{"formula": "CdCl2/WSe2 heterobilayer", "xc": "r2SCAN+rVV10 with HSE06 band edges", "electron barrier from the lower sheet into the upper [eV]": -0.0320}
{"formula": "ScOBr/MoSSe heterobilayer", "xc": "r2SCAN+rVV10 with HSE06 band edges", "electron barrier from the lower sheet into the upper [eV]": 0.357}
{"formula": "PtSeTe on InSe", "xc": "r2SCAN+rVV10 with HSE06 band edges", "electron barrier from the lower sheet into the upper [eV]": 0.314}
{"formula": "SrFI/HfNI heterobilayer", "xc": "r2SCAN+rVV10 with HSE06 band edges", "electron barrier from the lower sheet into the upper [eV]": 2.05}
{"formula": "SnO on Mo0.25W0.75Se2", "xc": "r2SCAN+rVV10 with HSE06 band edges", "electron barrier from the lower sheet into the upper [eV]": 1.40}
{"formula": "W0.5Mo0.5Se2/MoSe2 heterobilayer", "xc": "r2SCAN+rVV10 with HSE06 band edges", "electron barrier from the lower sheet into the upper [eV]": 0.157}
{"formula": "Mg(OH)2/HfNI heterobilayer", "xc": "r2SCAN+rVV10 with HSE06 band edges", "electron barrier from the lower sheet into the upper [eV]": 2.85}
{"formula": "MoTeSe on MoSSe", "xc": "r2SCAN+rVV10 with HSE06 band edges", "electron barrier from the lower sheet into the upper [eV]": -0.510}